compound  symmetry  system  method  remark  result
laitakarite (Bi4Se3)  -  substitutional Lu impurity at the Bi site (3-fold site), 1 in 16  r²SCAN+D3(BJ)  -  computed highest occupied to lowest unoccupied eigenvalue gap 0.000 eV
MgAg2SnTe4  I-42m, no. 121  substitutional In impurity at the Mg site, 1 in 5  N12  -  computed highest occupied to lowest unoccupied eigenvalue gap 0.000 eV
HgZnSeTe  R3m, no. 160  -  DFT-PBEsol  -  computed highest occupied to lowest unoccupied eigenvalue gap 0.000 eV
In3Ga2Al3P8  Pm, no. 6  neutral vacant P site (site 4 of 8), 32-atom cell  DD-PBE0  -  computed highest occupied to lowest unoccupied eigenvalue gap 0.000 eV
EuBrI  Pnma, no. 62  neutral vacant Br site, 24-atom cell  DFT-HSE06  -  computed highest occupied to lowest unoccupied eigenvalue gap 0.704 eV; net spin magnetisation per cell 57 Bohr magnetons; highest spin moment of any atom 6.780 Bohr magnetons
MgCrGaS4  Imma, no. 74  neutral vacant Mg site, 28-atom cell  DFT (LDA)  -  computed highest occupied to lowest unoccupied eigenvalue gap 0.000 eV
LaScNiS3  P2_1/m, no. 11  -  DFT-HSE06  -  computed highest occupied to lowest unoccupied eigenvalue gap 0.000 eV
W3MoSe3Te5  P3m1  Pt substituting for W (next to 6 Se), 1 in 9  rVV10  doubtful: the moment doesn't fit the electron count, so bands are partly filled on this k-mesh  computed highest occupied to lowest unoccupied eigenvalue gap 0.000 eV